DFT results

[r²SCAN] NaHgPO4 (#63), S on the O site (S(O)) (site 2 of 2), 1 out of 16: substitution energy E_sub = 3.02 eV
[r2SCAN+D3(BJ)] As2SSe2 (C2/m), Sb substituting for As (6-fold site), 1 in 12: substitution energy E_sub = -0.20 eV
[BEEF-vdW] La2RuNi3Si4 (#115), Pd on the Ru site (Pd(Ru)), 1 out of 4 (remark: doubtful: it includes the strain energy of another functional's geometry): substitution energy E_sub = 0.08 eV
[PET-MAD-S 1.6 (machine-learned potential)] Mg2Hf2Pt3 (#160), Ag on the Mg site (Ag(Mg)) (13-fold site), 1 out of 8: substitution energy E_sub = 1.17 eV
[r²SCAN] Mg9Si5 (P63/m), Ga substituting for Si (site 2 of 3), 1 in 10: substitution energy E_sub = 0.19 eV
[PBEsol] C54-TiSi2, Rh on the Ti site (Rh(Ti)), 1 out of 12: substitution energy E_sub = 0.65 eV
[HSE06] TaWMoP3 (#146), vanadium on the Ta site, 1 out of 4: substitution energy E_sub = 0.05 eV
[LDA] ordered Cd0.2Zn0.8S0.4Se0.6 (#44), F on the S site (F(S)) (next to 4 Zn), 1 out of 6 (remark: doubtful: it includes the strain energy of another functional's geometry): substitution energy E_sub = 0.14 eV